Calculated properties

Q: What does DD-PBE0 give for interstitial O in amorphous In2O3 (at a site where it rests at charge 0 as a peroxide ion, with O bonded to In at 2.21 Å, In at 2.45 Å, In at 2.57 Å, and O bonded to In at 2.18 Å, In at 2.23 Å, Fermi level at the conduction band minimum, against ½O2) (remark: a learned potential made the glass; not checked against measurements, and a related check on crystals missed; one site in one model)?
A: The formation energy at charge 0 is 0.26 eV and the formation energy at charge -2 is -1.14 eV.

Q: What does r2SCAN+rVV10 give for the reaction Si-C + HF → Si-F + H-C of one molecule with one Si-C bond in Si$_{32}$C$_{16}$O$_{48}$H$_{32}$ model of organosilicate glass (SiCOH) in which one bridge in four is CH$_2$ (molecule alongside but not yet reacted, at one 1.85 Å bond between the attacked Si (bonded to 2 O, 2 C) and the leaving C (bonded to 2 H, 2 Si, at 107°, 108° and 120° to the bond), selected for its low transition state) (remark: the glass is a bond-switching model)?
A: The Si(attacked)–C(leaving) distance is 1.86 Å, the r(Si_attacked–F_molecule) is 3.92 Å, the r(F_mol···H_transferred) is 0.96 Å and the C(leaving)–H(transferred) distance is 3.33 Å.

Q: What does GGA-PBEsol give for polar orthorhombic (Pca21) ZrO$_2$ ((111) film, equibiaxial strain -3%, single domain, long axis labelled 1, polarization axis labelled 3 with its sense taken from the fluorite parent) (remark: not checked against measurements)?
A: The effective piezoelectric coefficient d$_{33}$,f of a clamped film along the film normal is -4.50 pm/V.

Q: What does RPBE//rev-vdW-DF2 give for NH$_2$* + O* -> NH* + OH* on Ni (111) (remark: not checked against measurements)?
A: The energy change of the surface reaction, each species adsorbed on its own is -0.05 eV.